Simulation summary

compound  experiment  functional  theoretical density [g cm⁻³]  energy relative to competing phases [meV/atom]  cohesive energy (E_coh) [eV per atom]
rock-salt chromium(III) nitride  density = 6.1 g/cm³ (B1, X-ray density), cohesive energy = 5.15 eV per atom (rock-salt)  r²SCAN+rVV10  6.21  -326  5.20